Simulation summary

At the HSE06 level, ordered ScTa₀.₅Nb₀.₅N₂O in No. 6 shows a mean distance from the Sc site to its 8 nearest neighbours of 2.417 Å.